Calculations on N4O3ScSi3Y (Cmm2) with LDA (remark: doubtful: it includes the strain energy of another functional's geometry) yield an E_form of -2.52 eV atom⁻¹.

Calculations on a sheet of GeSb2STe3 (R3m) (1 layer) with PET-MAD-S 1.6 (machine-learned potential) (remark: doubtful: it includes the strain energy of another functional's geometry) yield an E_form of -0.09 eV atom⁻¹.

With PBE, we obtain for CoFe2Mn (Imm2) an E_form of 0.05 eV atom⁻¹.

With WC, we obtain for Ga3InP3Sb (R3m) an E_form of -0.22 eV atom⁻¹.

Calculations on TaTe4W (Cm) with LDA (remark: doubtful: it includes the strain energy of another functional's geometry) yield an E_form of -0.18 eV atom⁻¹.

With PBEsol, we obtain for MgHfO3 (magnesium hafnate) (C2/m) an E_form of -3.24 eV atom⁻¹.

With revPBE, we obtain for AsLaLuO8Ta (Cm) an E_form of -2.61 eV atom⁻¹.

With PBE, we obtain for PdSeTe (P213) (remark: doubtful: it includes the strain energy of another functional's geometry) an E_form of -0.24 eV atom⁻¹.

Calculations on In3N2As (Imm2) with PBEsol yield an E_form of 0.04 eV atom⁻¹.

With LDA, we obtain for a sheet of 1T-TiTe2 (P-3m1) (1 layer) an E_form of -0.63 eV atom⁻¹.

Calculations on PtSe4Sn (C2/m) with PET-OMat-S (machine-learned potential) (remark: doubtful: it includes the strain energy of another functional's geometry) yield an E_form of -0.36 eV atom⁻¹.

Calculations on C2CsP2RbTi4 (I4mm) with PBE yield an E_form of -0.46 eV atom⁻¹.